Simulation summary

Calculations on a neutral vacancy on the Cu sublattice (V_Cu) in CuAl2O4 in Fd-3m (28-atom cell, from the pure elements) with N12 (remark: doubtful: it includes the strain energy of another functional's geometry) yield a defect formation energy of 3.5 eV. With HSE06, we obtain for a Bi substitutional on As (Bi_As) (site 3 of 5) in Ga6PAs5 in Pm (1 in 10) (remark: doubtful: it includes the strain energy of another functional's geometry) a substitution energy E_sub of 1.4 eV. With PBEsol, we obtain for neutral antisite Pd on the Sn sublattice (Pd_Sn) in a sheet of Pd5SnTe2 (32-atom cell) a density of states within about 0.4 eV of the Fermi energy of 0.552 states/eV per atom. With HSE06, we obtain for a Se substitutional on Ge (Se_Ge) in orthorhombic CaGeO3 perovskite (1 in 8) a computed largest energy gap near the Fermi level of 3.531 eV and a computed energy separation between the highest filled and lowest empty states of 3.531 eV. Calculations on Hf8Ni6CuAu in Cm with PBEsol yield an enthalpy of formation of -0.4 eV per atom. Calculations on a (001) thin film of Ta2W (about 10 Å thick, with Nb for the outermost Ta) with HSE06 yield a work function φ of 3.8 eV. Calculations on H substituting for N (site 2 of 2) in Al8C3N4 in R-3m (1 in 12) with r2SCAN (remark: doubtful) yield a substitution energy E_sub of 5.2 eV. Calculations on the (110) Ru2Ir3Zn surface in P4/mmm (5.7 Å film) with r2SCAN+SOC yield a density of states within about 0.2 eV of the Fermi energy of 1.075 states/eV per atom.